Computed values

Within HSE06, Ga5BAs6 (Cm) is found to have a theoretical maximum gap around the Fermi energy of 1.075 eV and a theoretical HOMO-LUMO gap of 1.075 eV.
Within HSE06, a V_O× center (site 3 of 8) in MgCd2Zn5O8 (Pm) (32 atoms/cell) is found to have a theoretical maximum gap around the Fermi energy of 2.122 eV and a theoretical HOMO-LUMO gap of 2.122 eV.
Within LDA, Se substituting for Te (site 5 of 6) in Mg2Cd5STe6 (Cm) (1 in 12) is found to have a theoretical maximum gap around the Fermi energy of 0.629 eV and a theoretical HOMO-LUMO gap of 0.629 eV.
Within HSE06, an O_i× center in RaAlO6I (P312) (27 atoms/cell) (remark: doubtful: the cell's symmetry or starting geometry may have kept it from a lower structure) is found to have a theoretical maximum gap around the Fermi energy of 2.048 eV, a theoretical HOMO-LUMO gap of 1.627 eV, a total spin magnetic moment of the cell of 2 Bohr magnetons and a largest on-site spin moment of 1.431 Bohr magnetons.
A Ni_Cd center in cadmium diarsenide (I4122) (1 of 8 replaced) was studied in DD-RSH-CAM, where its theoretical maximum gap around the Fermi energy equals 0.840 eV and its theoretical HOMO-LUMO gap equals 0.840 eV. Experiment gives undoped CdAs2 (I4122) a band gap of 1.0 eV (298 K).
Within r2SCAN, InGa5P6 (R3) is found to have a theoretical maximum gap around the Fermi energy of 1.616 eV and a theoretical HOMO-LUMO gap of 1.616 eV.
A Pd_Ga center in wurtzite gallium monoarsenide (1 of 18 replaced) was studied in HSE06, where its theoretical maximum gap around the Fermi energy equals 0.625 eV and its theoretical HOMO-LUMO gap equals 0.000 eV. When undoped GaAs (F-43m) is measured, the band gap is 1.42 eV (300 K, bulk).
Within HSE06+D3(BJ), a V_S× center (site 3 of 3) in ZrSnS3Se (Cm) (36 atoms/cell) is found to have a theoretical maximum gap around the Fermi energy of 0.510 eV and a theoretical HOMO-LUMO gap of 0.000 eV.
An As_S center (site 4 of 7) in In8SeS7 (Pm) (1 of 14 replaced) was studied in GAM, where its theoretical maximum gap around the Fermi energy equals 0.806 eV and its theoretical HOMO-LUMO gap equals 0.000 eV.
Within HSEsol, chalcopyrite zinc germanium diarsenide (I-42d) is found to have a theoretical maximum gap around the Fermi energy of 0.932 eV and a theoretical HOMO-LUMO gap of 0.932 eV. In the lab, it shows a band gap of 1.15 eV (chalcopyrite, 300 K).
Within HSE06+D3(BJ), a Cl_Te center in YSiTe3 (P-31m) (1 of 18 replaced) is found to have a theoretical maximum gap around the Fermi energy of 1.289 eV and a theoretical HOMO-LUMO gap of 0.000 eV.
Within mBJ, CuAlSeTe (Cc) is found to have a theoretical maximum gap around the Fermi energy of 1.797 eV and a theoretical HOMO-LUMO gap of 1.797 eV.
Within r²SCANh, Te substituting for Cl in Rb2AgCuBr4Cl2 (I4/mmm) (1 in 8) (remark: doubtful) is found to have a theoretical maximum gap around the Fermi energy of 0.217 eV and a total spin magnetic moment of the cell of 1 Bohr magnetons.
Ge substituting for Sn (next to 3 Se and 3 Te) in Pb5Sn2Se2Te5 (Cm) (1 in 6) was studied in optB88-vdW (remark: doubtful: the cells may differ in a second way, such as a distortion that only some of them made, so their differences needn't come from the stated change), where its theoretical maximum gap around the Fermi energy equals 0.594 eV and its theoretical HOMO-LUMO gap equals 0.594 eV.
A Co_Ni center in InNiO3 (R3c) (1 of 8 replaced) was studied in HSE06, where its theoretical maximum gap around the Fermi energy equals 0.290 eV, its theoretical HOMO-LUMO gap equals 0.000 eV and its largest on-site spin moment equals 1.397 Bohr magnetons.
Within HISS, a neutral Co-on-Mn antisite in a sheet of Mn2CoO6 (27-atom cell) (remark: not the ground state) is found to have a theoretical maximum gap around the Fermi energy of 3.755 eV, a theoretical HOMO-LUMO gap of 3.755 eV, a total spin magnetic moment of the cell of 19 Bohr magnetons and a largest on-site spin moment of 2.823 Bohr magnetons.